Compound & Case & Functional & Remark & Defect formation energy, Fermi level at that of the electrode, fcc Al and hcp Hf references [eV] \\
\hline
Al in place of Hf in the TiN(111)/Hf0.5Zr0.5O2 (orthorhombic)/TiN(111) heterostructure with a surplus of 5.6 O per nm² & 7.8 Å from the electrode's outer plane at interface 1, in the orthorhombic Hf0.5Zr0.5O2, at a site bonded to 7 O, 6.3×10¹³ per cm² & DFT-r2SCAN & one site in one model; not checked against measurements & 1.10 \\